Computed values

At the optB86b-vdW on r2SCAN geometries level, Y on Nb's site in Nb4N3 (I4/mmm) (the lowest of the inequivalent sites, rich limits set by the pure elements or spontaneous vacancies, ignoring other compounds) (remark: not checked against measurements) shows a solution energy (Nb-rich, Y from bulk Y) of -0.48 eV and a solution energy (N-rich, Y from bulk Y) of -2.49 eV.
At the r2SCAN+rVV10 level, the etch step (*C)2(*CH)CH + NF2(g) → (*C)2(*CH)C• + NHF2(g) (NF2• taking H) on (2×1)-reconstructed diamond(100) surface, each dimer carbon bonded to a single H (1.01 nm² cell) shows a change in the cell's outward dipole (at the transition state, from the surface before the step) of -0.45 e Å and a change in the cell's outward dipole (after the step, with any gaseous product gone, from the surface before the step) of -0.08 e Å.
According to RPBE, Mg at the Σ5 (310)[001] symmetric tilt grain boundary in bcc W (one solute atom per 0.79 nm²) (remark: the same calculation in r2SCAN missed its lab check) has a segregation energy from a substitutional site in bulk W (negative if bound) (most stable site) of -0.23 eV.
According to r²SCAN, an In atom (with a share of the trapped electrons; neighbours O at 2.11, 2.30, 2.44 and 2.55 Å; nearest metal Ga at 2.75 Å; 3.47 Å from the defect) at interstitial H (charge -1; as a hydroxyl; nearest metals Ga at 2.5 Å, Zn at 2.7 Å, In at 2.7 Å, Ga at 3.0 Å and In at 3.0 Å) in amorphous mixed oxide of indium, gallium and zinc in the atomic proportions 1:4:1 (remark: such values missed their lab check, which had only other elements; a learned potential made the glass; it may ionize in a larger cell; metals trap two of the electrons, and in HSE06 such forms are almost never as stable as charge +1; includes a lasting rearrangement of the glass) has a quadrupole coupling C_Q of ¹¹⁵In of -403 MHz and a field-gradient asymmetry η of 0.72.